Calculated properties

When BaInF5 [P21/c] is calculated with r2SCAN shifted to the HSE06 gap, the absorption threshold for vertical transitions at α = 1 μm⁻¹ is 7.38 eV, the calculated onset energy in excess of the band gap E_g is 0.15 eV, the absorption threshold for vertical transitions at α = 10 μm⁻¹ is 8.04 eV, the direct-transition absorption coefficient α(589 nm) is 0.00 per μm and the theoretical maximum power conversion efficiency of a 0.5 μm thick solar cell from direct absorption is 0.0 %.